Within r2SCAN, Bi$_{2}$OF$_{4}$ (space group C2/c) is found to have a bismuth electric field gradient (V$_{zz}$) of -34.8 ×10²¹ V/m², an EFG asymmetry parameter η at the Bi site of 0.61, a Bi quadrupolar coupling magnitude of 355 MHz, a highest pure quadrupole resonance frequency of bismuth of 57.3 MHz, an oxygen electric field gradient (V$_{zz}$) of -1.55 ×10²¹ V/m² and an EFG asymmetry parameter η at the O site of 0.71.

Within r2SCAN+rVV10, potassium actinium tin bromide (KAcSnBr$_{6}$) (space group P4$_{2}$nm) is found to have a tin electric field gradient (V$_{zz}$) of -1.21 ×10²¹ V/m² and an EFG asymmetry parameter η at the Sn site of 0.03.

YPd2Bi (space group Pmmn) was studied in r2SCAN, where its yttrium electric field gradient (V$_{zz}$) equals 1.85 ×10²¹ V/m², its EFG asymmetry parameter η at the Y site equals 0.22, its palladium electric field gradient (V$_{zz}$) equals 3.88 ×10²¹ V/m², its EFG asymmetry parameter η at the Pd site equals 0.00, its Pd quadrupolar coupling magnitude equals 62.0 MHz and its highest pure quadrupole resonance frequency of palladium equals 18.6 MHz.

Within r2SCAN, CaLi$_{2}$GeSe$_{4}$ (space group I$\bar{4}$2m) is found to have a selenium electric field gradient (V$_{zz}$) of 32.6 ×10²¹ V/m² and an EFG asymmetry parameter η at the Se site of 0.24.

Within r2SCAN, thallium silver tin fluoride (TlAgSnF$_{6}$) (space group P312) is found to have a fluorine electric field gradient (V$_{zz}$) of 10.4 ×10²¹ V/m² and an EFG asymmetry parameter η at the F site of 0.38.

cristobalite-type germanium dioxide (space group P4$_{1}$2$_{1}$2) was studied in r2SCAN, where its germanium electric field gradient (V$_{zz}$) equals -2.08 ×10²¹ V/m², its EFG asymmetry parameter η at the Ge site equals 0.14, its Ge quadrupolar coupling magnitude equals 9.83 MHz, its highest pure quadrupole resonance frequency of germanium equals 1.64 MHz, its oxygen electric field gradient (V$_{zz}$) equals 12.2 ×10²¹ V/m² and its EFG asymmetry parameter η at the O site equals 0.58.

Within r2SCAN+U, calcium bismuth chromium oxide (CaBiCr$_{2}$O$_{8}$) (space group F222) is found to have a calcium electric field gradient (V$_{zz}$) of 0.47 ×10²¹ V/m², an EFG asymmetry parameter η at the Ca site of 0.02, a Ca quadrupolar coupling magnitude of 0.468 MHz, a highest pure quadrupole resonance frequency of calcium of 0.100 MHz, a bismuth electric field gradient (V$_{zz}$) of 1.09 ×10²¹ V/m² and an EFG asymmetry parameter η at the Bi site of 0.49.

CaSc$_{2}$In$_{3}$ intermetallic (space group P4/mmm) was studied in r2SCAN, where its calcium electric field gradient (V$_{zz}$) equals -0.63 ×10²¹ V/m², its EFG asymmetry parameter η at the Ca site equals 0.00, its Ca quadrupolar coupling magnitude equals 0.621 MHz, its highest pure quadrupole resonance frequency of calcium equals 0.133 MHz, its scandium electric field gradient (V$_{zz}$) equals 0.89 ×10²¹ V/m² and its EFG asymmetry parameter η at the Sc site equals 0.00.

V4GaSiC2 (space group P-6m2) was studied in r2SCAN, where its carbon electric field gradient (V$_{zz}$) equals 0.04 ×10²¹ V/m² and its EFG asymmetry parameter η at the C site equals 0.00.

C$_{11}$H$_{7}$ClO$_{3}$ (space group P$\bar{1}$) was studied in r2SCAN+rVV10, where its chlorine electric field gradient (V$_{zz}$) equals 34.8 ×10²¹ V/m², its EFG asymmetry parameter η at the Cl site equals 0.12, its Cl quadrupolar coupling magnitude equals 68.8 MHz and its highest pure quadrupole resonance frequency of chlorine equals 34.5 MHz.

Within r2SCAN, lanthanum copper gallium germanide (La$_{2}$Cu$_{3}$GaGe$_{4}$) (space group P$\bar{4}$m2) is found to have a lanthanum electric field gradient (V$_{zz}$) of 4.93 ×10²¹ V/m², an EFG asymmetry parameter η at the La site of 0.69, a La quadrupolar coupling magnitude of 24.6 MHz, a highest pure quadrupole resonance frequency of lanthanum of 5.00 MHz, a gallium electric field gradient (V$_{zz}$) of -4.63 ×10²¹ V/m² and an EFG asymmetry parameter η at the Ga site of 0.00.

PtGeSe (space group Pca2$_{1}$) was studied in r2SCAN, where its germanium electric field gradient (V$_{zz}$) equals 13.2 ×10²¹ V/m², its EFG asymmetry parameter η at the Ge site equals 0.05, its Ge quadrupolar coupling magnitude equals 62.8 MHz, its highest pure quadrupole resonance frequency of germanium equals 10.5 MHz, its selenium electric field gradient (V$_{zz}$) equals 0.71 ×10²¹ V/m² and its EFG asymmetry parameter η at the Se site equals 0.71.

barium yttrium iron oxide (BaYFe$_{2}$O$_{5}$) (space group P4/mmm) was studied in r2SCAN+U, where its iron electric field gradient (V$_{zz}$) equals -0.70 ×10²¹ V/m² and its EFG asymmetry parameter η at the Fe site equals 0.00.

Within r2SCAN, NiCaGeH (space group P4/nmm) is found to have a calcium electric field gradient (V$_{zz}$) of 0.52 ×10²¹ V/m², an EFG asymmetry parameter η at the Ca site of 0.00, a Ca quadrupolar coupling magnitude of 0.513 MHz, a highest pure quadrupole resonance frequency of calcium of 0.110 MHz, a nickel electric field gradient (V$_{zz}$) of 0.48 ×10²¹ V/m² and an EFG asymmetry parameter η at the Ni site of 0.00.

Ni$_{3}$RhGa$_{4}$ intermetallic (space group I4/mmm) was studied in r2SCAN, where its rhodium electric field gradient (V$_{zz}$) equals 2.02 ×10²¹ V/m², its EFG asymmetry parameter η at the Rh site equals 0.00, its gallium electric field gradient (V$_{zz}$) equals 2.86 ×10²¹ V/m², its EFG asymmetry parameter η at the Ga site equals 0.08, its Ga quadrupolar coupling magnitude equals 11.8 MHz and its highest pure quadrupole resonance frequency of gallium equals 5.92 MHz.

Within r2SCAN, LaYCuAg intermetallic (space group P4mm) is found to have a lanthanum electric field gradient (V$_{zz}$) of -6.98 ×10²¹ V/m², an EFG asymmetry parameter η at the La site of 0.00, a La quadrupolar coupling magnitude of 34.8 MHz, a highest pure quadrupole resonance frequency of lanthanum of 7.45 MHz, an yttrium electric field gradient (V$_{zz}$) of 2.87 ×10²¹ V/m² and an EFG asymmetry parameter η at the Y site of 0.00.